Calculated properties

crystal  symmetry  functional  result
NaYbP2O7  P21/c  r2SCAN  average net Bader charge per Na atom 0.91 e; average net Bader charge per Yb atom 2.30 e; average net Bader charge per P atom 3.89 e; average net Bader charge per O atom -1.57 e
VMnI6  C2/m, #12  r2SCAN+U+rVV10  enthalpy of formation -0.52 eV atom⁻¹
LiPb2US5  Cmc21  HSE06  calculated lowest direct bandgap 1.65 eV
K2Pd(SeO4)2  P-1  r2SCAN  minimum Se–O interatomic distance 1.62 angstrom; minimum Pd–O interatomic distance 2.01 angstrom; minimum K–O interatomic distance 2.68 angstrom
Zr4TiAg  P4/mmm  r2SCAN  average net Bader charge per Zr atom 0.31 e; average net Bader charge per Ti atom -0.03 e; average net Bader charge per Ag atom -1.20 e
Y2Ag3ZnAl4  P-4m2  r2SCAN  mean Y Bader volume 17.1 Å³; mean Ag Bader volume 29.7 Å³; mean Zn Bader volume 21.0 Å³; mean Al Bader volume 12.7 Å³
V2TaKO8  Pnma, #62  r2SCAN  modulus of rigidity 18.3 GPa; Young's modulus of elasticity 44.8 GPa; Poisson's ratio σ 0.22; D_calc 4.10 g/cm³; bulk modulus 20.9 GPa; A^U 4.6
PbBa5S6  C2/m, #12  r2SCAN+rVV10  effective mass of holes in the [10−1] direction 1.2 m₀; effective mass of holes in the [101] direction 11 m₀; hole mass along the b-axis 23 m₀
SnNb2Ti  P42/mmc, #131  r2SCAN  Fermi-level DOS including spin-orbit effects 1.16 per eV per atom
V2CsTeO8  P-3, #147  r2SCAN  Cs 5p electron count per atom (filled states) 6.0; EF-referenced center of mass of the occupied Cs 5p partial DOS -7.81 eV; V 3d electron count per atom (filled states) 3.0; EF-referenced center of mass of the occupied V 3d partial DOS -5.06 eV; Te 5s electron count per atom (filled states) 1.0; EF-referenced center of mass of the occupied Te 5s partial DOS -10.01 eV
Pt4La2SbAs3  P-4m2, #115  r2SCAN  L* (CIELAB colour) 74; colour parameter a* 1; color parameter b* 2; chroma (C*ab) 2
Cu2BaAs2  P4/mmm, #123  r2SCAN  average volume per atom 20.9 Å3/atom
Ag3ZrF7  Cm  r2SCAN  average net Bader charge per Ag atom 0.80 e; average net Bader charge per Zr atom 2.87 e; average net Bader charge per F atom -0.75 e
MoMgCsCl6  P312, #149  r2SCAN+U+rVV10  net spin moment 0.33 μ_B/atom
RbKN2O6  C2/c, #15  r2SCAN shifted to the HSE06 gap  RI (long-wavelength limit) 1.51; high-frequency dielectric constant 2.27; n(589 nm) 1.52; long-wavelength birefringence 0.236; 589 nm birefringence 0.253; Abbe number 44
InZn3Mg4Ba2  P-4m2, #115  r2SCAN  average volume per atom 27.2 Å3/atom